Ag2TaNbO6 [R-3, No. 148] by HSE06@PBE -> calculated direct gap Eg,dir 3.526 eV
In2GaAlO6 [Cm, No. 8], +6.75% shear deformation between [001] and [010] by HSE06@PBE -> calculated direct gap Eg,dir 3.477 eV